Compound & Symmetry & System & Method & Surface formation energy [J/m²] \\
\hline
Y3Au2Zn3 & Cmcm & (010) surface, 10.3 Å film & PBEsol & 1.08 \\